SiGeC2O8 (space group P1)
functional: DFT-PBE
electron effective mass: 1.58 electron masses

Ga1 In4 Sb5 (space group No. 44), (1 0 0) surface plane, 6.8 Å film
functional: PET-MAD-S 1.6 (machine-learned potential)
surface energy: 0.5 J/m²